Compound	Space group	Theory	Lowest ω_opt(Γ) (< 0 if imaginary) [cm^-1]
La-Rh-In compound La3Rh2In3	P-62m	PET-OMAD-S (machine-learned potential)	40.84